Calculations on NaLi3ZrSe4 in P-43m with DFT-PBEsol yield a directionally averaged hole effective mass (harmonic mean) of 1.653 mₑ, a shear modulus (VRH average) of 6.59 GPa, an E_VRH of 17.83 GPa, a c11 of 38.53 GPa and a c12 of 11.13 GPa. With mBEEF, we obtain for ZnSbAs in P3m1, #156 an atomic volume of 21.3 A^3/atom. With DFT-HSE06, we obtain for InAl2GaP2Sb2 in Pm, #6 a wavenumber of the lowest-lying optical phonon at the Brillouin zone centre (negative if imaginary) of 53.37 cm⁻¹. With DFT-HSE06, we obtain for Ca2In4SO7 in R3m, #160 (remark: doubtful: it includes the strain energy of another functional's geometry) an enthalpy of formation of -1.87 eV per atom.